tungsten, substitutional Ni atom, substituted fraction x = 1/32 | RPBE (remark: doubtful: it includes the strain energy of another functional's geometry) | substitution energy 1.10 eV
HfZr$_{3}$O$_{8}$ in No. 38, Nb at the Zr position (site 2 of 2), substituted fraction x = 1/6 | rVV10 (remark: doubtful: it includes the strain energy of another functional's geometry) | substitution energy 3.23 eV
InAl$_{3}$C$_{3}$ in No. 187, N at the C position (4-fold site), substituted fraction x = 1/12 | SCAN (remark: doubtful: it includes the strain energy of another functional's geometry) | substitution energy -2.95 eV
Nb5C2N3 in P-6m2, B substituting for C, 1 in 8 | PET-MAD-S 1.6 (machine-learned potential) | substitution energy 1.01 eV
Li$_{2}$FeCoP$_{2}$ in No. 115, Cu at the Li position, substituted fraction x = 1/8 | PBE | substitution energy 1.09 eV
AgCrSSe in No. 160, Sb at the Se position, substituted fraction x = 1/7 | PBE | substitution energy 1.55 eV
W$_{2}$Mo$_{2}$S$_{7}$Se in No. 156, Cl at the Se position, substituted fraction x = 1/4 | MACE-MPA-0+D3(BJ) (machine-learned potential) | substitution energy 0.11 eV
Ta$_{4}$NbN$_{5}$ in No. 187, Zr at the Nb position, substituted fraction x = 1/4 | PBEsol | substitution energy -0.24 eV
VTiSi$_{2}$ in No. 65, Y at the vanadium position, substituted fraction x = 1/8 | PBEsol | substitution energy 0.08 eV
NaCu2 in Fd-3m, Zr substituting for Na, 1 in 8 | r2SCAN | substitution energy -0.30 eV
In$_{2}$GaP$_{3}$ in No. 156, Cd at the In position (site 2 of 2), substituted fraction x = 1/8 | PBEsol | substitution energy 0.92 eV
HgZnSeTe in No. 160, In at the Hg position, substituted fraction x = 1/7 | PBEsol (remark: doubtful) | substitution energy -0.15 eV
2H-silver, substitutional Zn atom, substituted fraction x = 1/36 | PBEsol | substitution energy -0.28 eV
YScIn$_{2}$N$_{4}$ in No. 47, Mg at the Y position, substituted fraction x = 1/4 | LDA (remark: doubtful: it includes the strain energy of another functional's geometry) | substitution energy 2.88 eV
Au$_{4}$In$_{7}$Sn in No. 215, Pb at the In position (site 1 of 3), substituted fraction x = 1/14 | PET-OMat-S (machine-learned potential) | substitution energy 0.44 eV
Y$_{3}$AlN$_{4}$ in No. 166, Ge at the N position (next to 6 Y), substituted fraction x = 1/16 | PBEsol | substitution energy 6.19 eV